When the point defect v_S in BaAg2S2 in P-3m1 is calculated with r²SCAN with HSE06 band edges (remark: further charges may be stable), the 300 K emission peak width (FWHM) for capture of a CBM electron by the +1 charge state is 0.43 eV.